MoReS₂Se₂ (Pm, No. 6) was studied in optB88-vdW, where its DOS near EF (about ±0.2 eV) equals 0.456 states/eV per atom. V3BiSb (R-3m) (+1% biaxial strain in the (0001) plane, other dimensions held) was studied in MS2, where its DOS near EF (about ±0.2 eV) equals 0.975 states/eV per atom.